Simulation summary

- AgCu3S8Sb4 (space group Pm): DFT-PBEsol formation energy -0.3 eV atom⁻¹